Simulation summary

Formula	Space group	Case	Method	Remark	E_f [eV]
InSSc3	Pm-3m, no. 221	neutral H_i, 40-site supercell, all Δμ = 0 relative to the elemental phases	HSE06 hybrid DFT	doubtful: it includes the strain energy of another functional's geometry	0.11
Ru2Rh3CoAl6	I4/mmm	neutral Ru-on-Rh antisite (site 2 of 2), 24-atom cell, from the pure elements	vdW-DF-cx	doubtful: it includes the strain energy of another functional's geometry	0.85
Ga4InIrY	P4/mmm, no. 123	neutral In_Ga, 28-site supercell, all Δμ = 0 relative to the elemental phases	HSE06 hybrid DFT	doubtful: it includes the strain energy of another functional's geometry	0.47
Co3Ge2Ru3Si4	Amm2, no. 38	neutral V_Co (site 2 of 3), 36-site supercell, all Δμ = 0 relative to the elemental phases	HSE06 hybrid DFT	doubtful: it includes the strain energy of another functional's geometry	1.60
AuZnZr2	P4/mmm, no. 123	neutral Zn_Au, 32-site supercell, all Δμ = 0 relative to the elemental phases	r²SCAN+SOC	doubtful: it includes the strain energy of another functional's geometry	0.51
Hg3S8Zn5	Pm, no. 6	neutral V_S (site 7 of 8), 32-site supercell, all Δμ = 0 relative to the elemental phases	HSE06 hybrid DFT	doubtful: it includes the strain energy of another functional's geometry	2.24
La2OSn2Y2	I4/mmm, no. 139	neutral V_O, 35-site supercell, all Δμ = 0 relative to the elemental phases	GGA-PBEsol	-	6.48
Ga4PAs3	Pm	neutral P vacancy (site 1 of 2), 32-atom cell, from the pure elements	PET-OMAD-S (machine-learned potential)	-	3.00
Cr2Pd9Sb	P4/mmm, no. 123	neutral V_Pd (site 2 of 4), 24-site supercell, all Δμ = 0 relative to the elemental phases	HSE06 hybrid DFT	doubtful: it includes the strain energy of another functional's geometry	1.46
Bi4Ca2MgZn	I-4m2, no. 119	neutral Zn_Bi (4-fold site), 32-site supercell, all Δμ = 0 relative to the elemental phases	r²SCAN+rVV10	-	1.91
CdHgSe4Zn2	P1, no. 1	neutral V_Hg, 32-site supercell, all Δμ = 0 relative to the elemental phases	r2SCAN meta-GGA	-	2.24
Cl6LuNa3	R3, no. 146	neutral V_Cl (site 1 of 2), 30-site supercell, all Δμ = 0 relative to the elemental phases	r2SCAN meta-GGA	-	4.92
HfSSe	-	neutral V_Hf (next to 2 S and 4 Se) in a sheet, 36-site supercell, all Δμ = 0 relative to the elemental phases	GGA-PBEsol	-	6.54
AlCo2Zr2	Immm, no. 71	neutral B_i, 30-site supercell, all Δμ = 0 relative to the elemental phases	HSE06 hybrid DFT	doubtful: it includes the strain energy of another functional's geometry	-0.38
Ga3Sr3Zn8	P-1, no. 2	neutral V_Zn (8-fold site), 28-site supercell, all Δμ = 0 relative to the elemental phases	GGA-PBEsol	doubtful: a label or description may not fit the structure that was computed	0.94
AlC2MgV4	P-6m2, no. 187	neutral v_C, 32-site supercell, all Δμ = 0 relative to the elemental phases	HSE06 hybrid DFT	doubtful: it includes the strain energy of another functional's geometry	3.07